- amorphous HfO2 film surface with an areal OH density of 6.7/nm², HfI4 adsorbed on a full inhibitor layer of bis(dimethylamino)dimethylsilane (bound by SiMe2(NMe2)2 + H* → SiC4H12N* + C2H7N; 1.7 per nm²), 1.19 nm² supercell: r2SCAN+rVV10 (remark: one patch of a glass that a learned potential made) shortest distance from the molecule's I to the surface's O 3.34 Å, height of the precursor's Hf above the undisturbed layer's top heavy atom 0.5 Å, net Bader charge of the adsorbed molecule 0.05 e